* Na3DyBr6 in R3: r2SCAN+rVV10 energy offset between the first and second valence bands 0.00 eV
* Rb2 S1 Se2 V1 in C2/m: r2SCAN+rVV10 energy offset between the first and second valence bands 0.95 eV
* Fr1 I2 K1 in R-3m: r2SCAN+rVV10 energy offset between the first and second valence bands 0.00 eV
* Cs1 La1 Mo2 O8 in P-3m1: r2SCAN energy offset between the first and second valence bands 0.00 eV
* Cd1 Cu2 Ge1 S3 Se1 in Cm: r2SCAN energy offset between the first and second valence bands 0.00 eV
* Mg1 Ni1 O3 in R-3: r2SCAN+U energy offset between the first and second valence bands 0.01 eV
* Au1 Se1 Sr1 Te2 Y1 in Cmcm: r2SCAN+rVV10 energy offset between the first and second valence bands 0.08 eV
* Ca3 Na2 O9 Ta2 in R32: r2SCAN energy offset between the first and second valence bands 0.03 eV
* Na3VOS3 in Cmc21: r2SCAN energy offset between the first and second valence bands 0.07 eV
* Ca1 In2 Se4 in I422: r2SCAN+rVV10 energy offset between the first and second valence bands 0.11 eV
* B10 Na2 O17 Tl2 in C2/c: r2SCAN energy offset between the first and second valence bands 0.02 eV
* Cd1 K2 Te2 in Ibam: r2SCAN+rVV10 energy offset between the first and second valence bands 0.00 eV
* Hg1 Rb2 Se2 in Ibam: r2SCAN+rVV10 energy offset between the first and second valence bands 0.00 eV
* K1 Na2 Rb1 Se2 in P4mm: r2SCAN+rVV10 energy offset between the first and second valence bands 0.00 eV
* KTh2(PO4)3 in C2/c: r2SCAN energy offset between the first and second valence bands 0.00 eV
* F3 O3 Te1 Tl3 in R3m: r2SCAN energy offset between the first and second valence bands 0.20 eV
* NaGeAs3 in P21/m: r2SCAN+rVV10 energy offset between the first and second valence bands 0.64 eV
* BH3Se in Pmc21: r2SCAN+rVV10 energy offset between the first and second valence bands 0.00 eV
* Fr2ThI6 in Fm-3m: r2SCAN+rVV10 energy offset between the first and second valence bands 0.00 eV
* C8H8ClNO in Cc: r2SCAN+rVV10 energy offset between the first and second valence bands 0.00 eV
* Cl6 N1 Y3 in P-1: r2SCAN energy offset between the first and second valence bands 0.00 eV
* Li2 Mg1 Te4 Zr1 in P2/m: r2SCAN+rVV10 energy offset between the first and second valence bands 0.00 eV
* AgI in F-43m: r2SCAN+rVV10 energy offset between the first and second valence bands 0.00 eV
* C14H15NO in Pc: r2SCAN+rVV10 energy offset between the first and second valence bands 0.00 eV
* H1 O6 Rb1 V2 in C2/c: r2SCAN energy offset between the first and second valence bands 0.00 eV
* Hf1 Ni2 Sn2 Ti1 in Pm: r2SCAN energy offset between the first and second valence bands 0.00 eV
* Ba1 In2 O10 Si3 in P2_1/m: r2SCAN energy offset between the first and second valence bands 0.00 eV
* O1 S2 Y2 in P2_1/c: r2SCAN energy offset between the first and second valence bands 0.11 eV
* Cd3In2Cl8 in C2/m: r2SCAN+rVV10 energy offset between the first and second valence bands 0.01 eV
* C18H16N2O2 in P-1: r2SCAN+rVV10 energy offset between the first and second valence bands 0.06 eV
* Ag2 Hf1 Rb2 Se4 in C222: r2SCAN+rVV10 energy offset between the first and second valence bands 0.20 eV
* C21H24O8S2 in P1: r2SCAN+rVV10 energy offset between the first and second valence bands 0.08 eV